r²SCAN with HSE06 band edges predicts that P-site O (O(P)) in hexagonal SrAgP (P63/mmc, no. 194) (in the growth that favours it most) has a formation energy ΔEf with the Fermi level at the center of the bandgap of 3.22 eV. r²SCAN with HSE06 band edges predicts that a Se interstitial (Se(i)) in tetragonal AgCuGa2Se4 (I-4, no. 82) (in the growth that favours it most) has a formation energy ΔEf with the Fermi level at the center of the bandgap of 1.79 eV. r²SCAN with HSE06 band edges gives an O interstitial (O(i)) in tetragonal AgBiCr2O8 (I-4, no. 82) (in equilibrium with the phases into which the crystal would decompose) (remark: By its imaginary polar vibration the perfect crystal would distort at 0 K, and these numbers are for the undistorted form) a formation energy ΔEf with the Fermi level at the center of the bandgap of 2.33 eV. r²SCAN with HSE06 band edges predicts that B-site Be (Be(B)) in monoclinic KBOF2 (P21/c, no. 14) (site 4e at 0.08 0.15 0.18, in the growth that favours it most) has a formation energy ΔEf with the Fermi level at the center of the bandgap of 0.54 eV. r²SCAN with HSE06 band edges gives the H interstitial (H(i)) in rhombohedral Bi3InO6 (R-3, no. 148) (in the growth that favours it most) a formation energy ΔEf with the Fermi level at the center of the bandgap of 0.45 eV. r²SCAN with HSE06 band edges predicts that Zn vacancy in ZnGaAsS (R3m) (in the growth that favours it most) (remark: further charges may be stable) has a formation energy ΔEf with the Fermi level at the center of the bandgap of 0.55 eV. r²SCAN with HSE06 band edges gives a Ca vacancy (V(Ca)) in monoclinic ordered Sr0.2Ca0.8O (C2/m, no. 12) (site 4i at 0.4 0 0.6, in the growth that favours it most) a formation energy ΔEf with the Fermi level at the center of the bandgap of 0.51 eV. r²SCAN with HSE06 band edges predicts that an O vacancy (V(O)) in alpha-PbO2-type SnO2 (in the growth that favours it most) has a formation energy ΔEf with the Fermi level at the center of the bandgap of -0.48 eV.